DFT results

1. ZrCuSn [No. 194]: PBEsol polycrystalline transverse sound velocity 2.847 km/s, Debye characteristic temperature from elastic data 359.0 K
2. NaLiNb₂O₄ [No. 164], 1 + 1 superlattice: PBEsol polycrystalline transverse sound velocity 4.329 km/s, Debye characteristic temperature from elastic data 660.2 K
3. Cd₃SSeTe [No. 44]: PBEsol polycrystalline transverse sound velocity 1.658 km/s, Debye characteristic temperature from elastic data 181.4 K
4. MgZnHg₄S₅Se [No. 8]: PBEsol polycrystalline transverse sound velocity 1.644 km/s, Debye characteristic temperature from elastic data 190.5 K
5. ScNb₂Pt₆Ni₃ [No. 12]: SevenNet-l3i5 (machine-learned potential) polycrystalline transverse sound velocity 1.948 km/s, Debye characteristic temperature from elastic data 265.3 K
6. Mg₃Zn₃GeO₈ [No. 12]: rigid-ion Morse (force field) polycrystalline transverse sound velocity 4.132 km/s, Debye characteristic temperature from elastic data 636.1 K
7. In₄BP₃Sb₂ [No. 8]: PBEsol polycrystalline transverse sound velocity 2.458 km/s, Debye characteristic temperature from elastic data 278.1 K
8. Na₂YSbTe₄ [No. 10]: PBEsol polycrystalline transverse sound velocity 1.881 km/s, Debye characteristic temperature from elastic data 198.4 K